Simulation summary

Task: estimate the r2SCAN ΔSCF result for an Ag atom occupying a Ga lattice site (Ag<sub>Ga</sub>) in beta-gallium sesquioxide (C2/m, no. 12) (charge -2, on the Ga site with 6 O at 1.94 to 2.07 Å, atom: O with 2 Ga at 1.78 Å and 1 Ag at 2.21 Å, 2.2 Å from the defect) (remark: such values missed their lab check).
Answer: O 1s XPS chemical shift vs. the equivalent site in the defect-free crystal -1.62 eV, O 1s XPS chemical shift vs. the mean of all oxygen sites in the defect-free crystal -1.49 eV, O 1s BE shift due to initial-state effects, relative to the same lattice site in the pristine bulk -1.54 eV and screening contribution to the O 1s binding-energy shift with respect to the corresponding site in the pristine crystal -0.08 eV

Task: estimate the LAK ΔSCF on r2SCAN geometries result for an O atom (neighbours Zn at 1.96 Å (which has 5 O), In at 2.07 Å (5 O), In at 2.25 Å (6 O), In at 2.30 Å (6 O)) in amorphous In-Zn oxide (In:Zn = 2:1) (defect-free, quenched sample 5) (remark: not checked against measurements; a learned potential made the glass).
Answer: O 1s binding energy relative to the average for oxygen in the defect-free film -0.10 eV